First-principles data

1. Ti6Nb2VZn3 (space group Cmmm), -2.4% biaxial strain in the (001) plane: SOGGA11 calculated band gap 0.0 eV
2. Bi3O4Cl (space group P4/mmm): hybrid DFT (HSE06) calculated band gap 2.0 eV; vs expt.: Bi3O4Cl (C2/c): optical gap = 2.79 eV (powder, indirect)